Relaxed structures from a DFT study of the reaction H2* → 2 H* on Al/Ir-terminated IrAl(110) precovered with 8.8 Cl per nm²

They can include metastable forms and reference structures, such as a clean host or a free molecule. Learned potentials proposed many of the starting structures, and made any amorphous part.

A slab (Al32Cl9Ir32), relaxed in rev-vdW-DF2 with the first 32 atoms held:
73
Lattice="10.4141 0 0 -3.4714 9.8185 0 0 0 25" pbc="T T F"
Ir 0.868 1.227 6
Al 3.471 1.227 6
Ir 6.075 1.227 6
Al 8.678 1.227 6
Al 0 3.682 6
Ir 2.603 3.682 6
Al 5.207 3.682 6
Ir 7.81 3.682 6
Ir -0.868 6.136 6
Al 1.736 6.136 6
Ir 4.339 6.136 6
Al 6.943 6.136 6
Al -1.736 8.591 6
Ir 0.868 8.591 6
Al 3.471 8.591 6
Ir 6.075 8.591 6
Al 0 0 8.126
Ir 2.603 0 8.126
Al 5.207 0 8.126
Ir 7.81 0 8.126
Ir -0.868 2.455 8.126
Al 1.736 2.455 8.126
Ir 4.339 2.455 8.126
Al 6.943 2.455 8.126
Al -1.736 4.909 8.126
Ir 0.868 4.909 8.126
Al 3.471 4.909 8.126
Ir 6.075 4.909 8.126
Ir -2.603 7.364 8.126
Al 0 7.364 8.126
Ir 2.603 7.364 8.126
Al 5.207 7.364 8.126
Ir 0.868 1.234 10.229
Al 3.471 1.218 10.228
Ir 6.061 1.237 10.187
Al 8.664 1.242 10.233
Ir 2.596 3.687 10.227
Al 5.217 3.687 10.228
Ir 7.817 3.69 10.205
Ir 4.335 6.134 10.228
Al 6.92 6.143 10.249
Al -1.749 8.61 10.248
Ir 0.864 8.582 10.207
Al 3.454 8.599 10.233
Al 0 3.684 10.252
Al 1.734 6.135 10.251
Ir -0.911 6.168 10.275
Ir 6.065 8.598 10.252
Ir 7.803 0.005 12.221
Ir 2.519 0.077 12.232
Ir 4.474 2.364 12.187
Ir 9.388 2.537 12.244
Ir 5.975 4.964 12.235
Ir 2.476 7.48 12.244
Ir 0.906 4.883 12.271
Ir 7.723 7.427 12.295
Al 8.641 4.894 12.466
Al 0.003 7.401 12.47
Al -0.011 0.145 12.554
Al 1.74 2.478 12.611
Al 3.451 4.897 12.606
Al 5.068 7.327 12.556
Al 5.168 0.012 12.815
Al 6.917 2.484 12.854
Cl -1.449 6.548 14.219
Cl 3.458 3.075 14.336
Cl 6.435 8.339 14.32
Cl 0.016 1.789 14.389
Cl 3.529 6.758 14.391
Cl 6.675 4.15 14.517
Cl 0.068 9.498 14.505
Cl 6.984 0.615 14.551
Cl 0.918 4.876 14.667
